formula & space group & system & theory & remark & result \\
\hline
TiN(111) with NH adsorbed at 100% of the lattice positions that the next N atoms would occupy & - & F atom (bonded to Hf; accepting an H bond from N; one of 4 alike) of intact adsorbed HfF4, adsorbed at a surface density of 1.08 × 10¹⁴ per cm² & r2SCAN on r2SCAN+rVV10 geometries & an idealized termination & Q_Bader of F (ground state) -0.73 e; Bader charge on core-ionised F, counting the hole's positive charge 0.01 e; adsorbate Bader electron gain in the core-hole state (overstates charge transfer) 0.29; initial-state F 1s CLS range over like atoms (max − min) 0.08 eV \\
ordered Hf0.5Zr0.5O2 & Pc & O-site F next to Hf-site Sr (F_{O}–Sr_{Hf}), polar orthorhombic phase, Hf and Zr in alternate (001) planes, charge -1, on the O site with 2 Hf at 2.04 to 2.13 Å and 1 Zr at 2.17 Å, atom: F with 1 Hf at 2.15 Å, 1 Zr at 2.15 Å, 1 Sr at 2.26 Å and 5 O at 2.35 to 2.77 Å, part of the defect & r2SCAN meta-GGA & - & QTAIM atomic charge of F in the ground state -0.81 e \\
CMo2 & Pbcn & F hopping between interstitial positions, rate-limiting transition state for 3D diffusion, F with 4 Mo and 3 C neighbors & r2SCAN meta-GGA & - & partial charge on fluorine from Bader analysis -0.78 e; V_Bader(F) 7.6 Å³ \\
monoclinic ZrO2 & P21/c & Ca on Zr's site next to interstitial F, charge -3, atom: F with 2 Zr at 2.23 to 2.24 Å, 7 O at 2.38 to 2.75 Å and 1 Ca at 2.47 Å, part of the defect & r2SCAN meta-GGA & - & QTAIM atomic charge of F in the ground state -0.81 e \\
bare (-111) surface of monoclinic HfO2 & - & F atom (bonded to C; one of 2 alike) of intact adsorbed CHF3, adsorbed at a surface density of 0.76 × 10¹⁴ per cm² & r2SCAN on r2SCAN+rVV10 geometries & - & Q_Bader of F (ground state) -0.67 e; Bader charge on core-ionised F, counting the hole's positive charge 0.08 e; adsorbate Bader electron gain in the core-hole state (overstates charge transfer) 0.10; initial-state F 1s CLS range over like atoms (max − min) 0.19 eV \\
α-cristobalite SiO2(101) with 4.9 single silanols per nm² & - & F atom (in HF, which has no bond to the surface; bonded to H; accepting 2 H bonds from O, donating an H bond to O) of reacted atomic F (turned into HF (with H from the slab, with no bond to the surface)), coverage 0.61 per nm² & r2SCAN on r2SCAN+rVV10 geometries & other products may be lower; less sure, as electrons probably drifted into a level that the hole pulls down & Bader charge on core-ionised F, counting the hole's positive charge -0.02 e; adsorbate Bader electron gain in the core-hole state (overstates charge transfer) 0.17 \\
bare (111) face of Cu2O & - & F atom (bonded to C; one of 6 alike) of intact adsorbed hexafluoroacetylacetone (enol), adsorbed at a surface density of 0.81 × 10¹⁴ per cm² & r2SCAN on r2SCAN+rVV10 geometries & another termination may be more stable; the surface is metastable, as it has a lower form; includes a rearrangement of the slab; at best metastable, as a reacted form is lower; less sure, as electrons probably drifted into a level that the hole pulls down & Bader charge on core-ionised F, counting the hole's positive charge 0.03 e; adsorbate Bader electron gain in the core-hole state (overstates charge transfer) 0.16 \\
cubic Sc2O3 & Ia-3 & Al on Sc's site next to F on O's site, charge +1, on the Sc site with 6 O at 2.12 Å, atom: F with 3 Sc at 2.16 to 2.27 Å, 1 Al at 2.29 Å and 5 O at 2.60 to 2.75 Å, part of the defect & r2SCAN meta-GGA & - & QTAIM atomic charge of F in the ground state -0.85 e \\
hydroxylated (001) face of anatase-phase TiO2 bearing 4.7 terminal OH groups per square nanometer & - & F atom (bonded to Cl, and to Ti of the surface) of intact adsorbed ClF3, adsorbed at a surface density of 0.78 × 10¹⁴ per cm² & r2SCAN on r2SCAN+rVV10 geometries & the real surface's full reconstruction is left out; partly dissociated, with a bond stretched by over 18% & Q_Bader of F (ground state) -0.47 e \\
bare Cu(111) & - & F atom (bonded to C; one of 3 alike) of intact adsorbed CF3I, coverage 1.14 per nm² & r2SCAN on r2SCAN+rVV10 geometries & - & Q_Bader of F (ground state) -0.65 e \\
HfO4Si & I41/amd & O-site F next to an O vacancy (F_{O}–V_{O}), charge +3, atom: F with 2 Hf at 2.09 to 2.20 Å and 2 O at 2.40 to 2.53 Å, part of the defect & r2SCAN meta-GGA & - & QTAIM atomic charge of F in the ground state -0.76 e \\
Rh & Fm-3m & cleavage through a sheet of interstitial F in the (111) plane, 4.0 F per nm² or 1 per 4 primitive cells of the plane, neutral cell, cut between atomic planes 2.19 Å apart, with F on the relaxed surface after cleaving & r2SCAN meta-GGA & r2SCAN probably overstates the clean faces' magnetism & partial charge on fluorine from Bader analysis -0.64 e; closest F-Rh contact 2.22 Å; z(F) − z(topmost host atom) 1.57 Å \\
bare In0.5Ga0.5As(110) & - & F atom (bonded to In of the surface) of reacted SF6 (split into F3S (with no bond to the surface), F (on In), F (on As) and F (on Ga)), coverage 0.69 per nm² & r2SCAN on r2SCAN+rVV10 geometries & the alloy is an ordered stand-in; other products may be lower & Q_Bader of F (ground state) -0.70 e; Bader charge on core-ionised F, counting the hole's positive charge -0.02 e; adsorbate Bader electron gain in the core-hole state (overstates charge transfer) 0.19 \\